Computed values

DFT (PBEsol) predicts that brannerite-type manganese metavanadate has a shortest Mn–X distance (X in the first shell) of 1.980 Å and a longest Mn–X distance (X = first-shell neighbor) of 2.175 Å. DFT (PBEsol) gives monoclinic CdMnTe2 (No. 8) a shortest Mn–X distance (X in the first shell) of 2.669 Å and a longest Mn–X distance (X = first-shell neighbor) of 2.700 Å.